DFT results

| formula | symmetry | case | theory | remark | result |
|---|---|---|---|---|---|
| KPt$_2$Se$_3$ | R$\bar{3}$m | T/K = 300 | r²SCAN+rVV10 | - | a-axis lattice thermal conductivity of a single 100 nm grain 2.8 W/m·K; κ$_L$ along b in a single 100 nm grain 2.8 W/m·K; lattice contribution to the thermal conductivity along c within one grain of size 100 nm 0.63 W/m·K |
| W2MoTe2Se4 | P-6m2 | - | r²SCAN+rVV10 | - | ΔE$_f$ -0.47 eV/atom |
| Mg$_2$CdTe$_3$ | Cc | - | r2SCAN | - | Mg rms vibrational amplitude per axis at 0 K 6.3 pm; Mg rms vibrational amplitude per axis at room temperature 14.1 pm; Cd rms vibrational amplitude per axis at 0 K 4.8 pm; Cd rms vibrational amplitude per axis at room temperature 15.0 pm; Te rms vibrational amplitude per axis at 0 K 4.4 pm; Te rms vibrational amplitude per axis at room temperature 12.9 pm |
| Ba$_2$Sb | I4/mmm | - | r2SCAN | - | electron-phonon resistivity at 300 K 110.0 uOhm cm |
| Mg$_2$HgTe$_3$ | Cc | - | r²SCAN+rVV10 | - | one-dimensional r.m.s. amplitude of vibration of magnesium atoms at 298 K 0.152 Å; one-dimensional r.m.s. amplitude of vibration of mercury atoms at 298 K 0.187 Å; one-dimensional r.m.s. amplitude of vibration of tellurium atoms at 298 K 0.141 Å |
| ilmenite-type TlSbO$_3$ | - | T/K = 300 | r²SCAN+rVV10 | - | a-axis lattice thermal conductivity of a single 100 nm grain 4.0 W/m·K; κ$_L$ along b in a single 100 nm grain 4.0 W/m·K; lattice contribution to the thermal conductivity along c within one grain of size 100 nm 0.61 W/m·K |
| Ti$_2$AlC | R3m | - | r2SCAN | - | phonon energy ħω below which 50% of the resistivity ρ(77 K) arises 26 meV |
| europium thioaluminate (EuAl$_2$S$_4$) | Cccm | T/K = 600 | r2SCAN | - | median phonon mean free path for heat conduction 7.2 nm; median group velocity v$_g$ of the heat carriers 2.6 km/s; median heat-carrier lifetime 2.4 ps |
| AcOBr | P4/nmm | electrons | r²SCAN+SOC | - | S (300 K, doping 1e+18 cm⁻³) -410 μV/K; S (300 K, doping 1e+19 cm⁻³) -219 μV/K; S (300 K, doping 1e+20 cm⁻³) -71 μV/K |
| BaMgSbF | P4/nmm | - | r²SCAN+rVV10 | - | mean force-constant self-term for Ba 80 N/m; mean force-constant self-term for Mg 77 N/m; mean force-constant self-term for Sb 94 N/m; mean force-constant self-term for F 52 N/m |
| La$_2$OTe$_2$ | Ibam | T/K = 600 | r²SCAN+rVV10 | - | frequency at 50% cumulative lattice thermal conductivity for 100 nm grains 47 1/cm; frequency at 90% cumulative lattice thermal conductivity for 100 nm grains 130 1/cm |
| CsLaZnTe3 | Cmcm | - | r²SCAN+SOC | - | undoped thermopower at 900 K with ∇T along a -296 μV/K; undoped thermopower at 900 K with ∇T along b 553 μV/K; intrinsic Seebeck coefficient along the c axis at 900 K -569 μV/K |
| Fe$_4$O$_3$F$_5$ | Cmcm | - | r²SCAN+U | - | high-frequency edge of the phonon DOS 744 1/cm; highest zone-center longitudinal optical phonon frequency 729 1/cm; first moment of the normalized phonon density of states 312 1/cm; Debye temperature from the mean phonon frequency 598 K; maximum phonon gap 0 1/cm; zero-point energy 58.0 meV/atom |
| BaSrZn2O2Se2 | P3m1 | - | r2SCAN | - | high-frequency edge of the phonon DOS 600 1/cm; highest zone-center longitudinal optical phonon frequency 600 1/cm; first moment of the normalized phonon density of states 193 1/cm; Debye temperature from the mean phonon frequency 370 K; maximum phonon gap 124 1/cm; zero-point energy 35.8 meV/atom |
| BaSrHfZrO$_6$ | P2$_1$ | - | r2SCAN | - | phonon free energy at 50 K 53 meV/atom; phonon free energy at 100 K 51 meV/atom; phonon free energy at 200 K 38 meV/atom; phonon free energy at 298 K 16 meV/atom; phonon free energy at 600 K -89 meV/atom; phonon free energy at 1000 K -285 meV/atom |
| BaCu$_3$InS$_4$ | Ama2 | p-type carriers | r²SCAN+SOC | The undoped crystal's own electrons and holes change the coefficient by 10 μV/K or more up to 10¹⁸ per cm³ at 900 K, and the second set's often at heavier doping and lower temperature too. Those values hang on the gap, and on giving electrons and holes the same relaxation time. r2SCAN usually makes a gap too narrow. HSE06 gives these bands a gap of 2.03 eV | S (600 K, doping 1e+18 cm⁻³) 687 μV/K; S (600 K, doping 1e+19 cm⁻³) 489 μV/K; S (600 K, doping 1e+20 cm⁻³) 293 μV/K; S (600 K, doping 1e+21 cm⁻³) 107 μV/K |
| ZnMn$_3$O$_7$ | R$\bar{3}$ | - | r²SCAN+U | - | axial strain ε$_a$ (%) at a volume strain of 1% 0.14; percent change in lattice parameter c per 1% change in volume 0.72 |
| zinc-blende aluminum phosphide | - | p-type carriers | PBEsol on HSE06 bands+SOC | The power factor isn't converged with the carriers' mesh of wavevectors | 300 K drift mobility 110 cm²/Vs; density-of-states-weighted mobility at room temperature 210 cm²/Vs; diffusivity at room temperature 2.8 cm²/s; momentum relaxation time at room temperature 42 fs; relative contribution of the acoustic branches to electrical resistivity (nearest 5%) 35; conductivity effective mass at room temperature 0.69 m_0 |
| Na$_2$PdH$_2$ | I4/mmm | p-type carriers | HSE06+SOC | - | maximum power factor divided by relaxation time at room temperature 1.3 ×10¹⁰ W/(m K² s); maximum power factor divided by relaxation time at 600 K 3.7 ×10¹⁰ W/(m K² s); maximum power factor divided by relaxation time at 900 K 6.4 ×10¹⁰ W/(m K² s) |
| Gd3MgAlS7 | P63 | - | HSE06 | - | high-frequency dielectric constant 5.95; RI 2.44; optical birefringence 0.009; normal-incidence reflectance below the band gap 0.175; high-frequency polarizability α$_∞$ 38.0 Å³ per formula unit |
| RhGeTe$_3$ | R$\bar{3}$ | - | r²SCAN+rVV10 | - | high-frequency edge of the phonon DOS 286 1/cm; first moment of the normalized phonon density of states 143 1/cm; Debye temperature from the mean phonon frequency 274 K; maximum phonon gap 44 1/cm; zero-point energy 26.6 meV/atom; heat capacity per unit mass at constant volume and 298 K 0.213 J/g·K |
| Pt2In3 | P-3m1 | - | r2SCAN | - | one-dimensional r.m.s. amplitude of vibration of platinum atoms at 0 K 0.034 Å; one-dimensional r.m.s. amplitude of vibration of indium atoms at 0 K 0.038 Å |
| LiAl(CN$_2$)$_2$ | Pbcn | - | r2SCAN | - | mean force-constant self-term for Li 36 N/m; mean force-constant self-term for Al 254 N/m; mean force-constant self-term for C 936 N/m; mean force-constant self-term for N 555 N/m |
| BaSrBi$_2$O$_6$ | P2$_1$ | - | r2SCAN | - | one-dimensional r.m.s. amplitude of vibration of barium atoms at 0 K 0.039 Å; one-dimensional r.m.s. amplitude of vibration of strontium atoms at 0 K 0.043 Å; one-dimensional r.m.s. amplitude of vibration of bismuth atoms at 0 K 0.029 Å; one-dimensional r.m.s. amplitude of vibration of oxygen atoms at 0 K 0.066 Å |